First-principles data

Sc5S7 [C2/m], Se-on-S substitution (site 4 of 4), 1 in every 21 substituted by MVS => average DOS within approximately ±0.4 eV of the Fermi level 0.240 states/eV per atom
IrCo (10-10) [P-3m1], 9.2 Å thick layer by PET-OMat-S (machine-learned potential) => surface energy per unit area 2.23 J m⁻²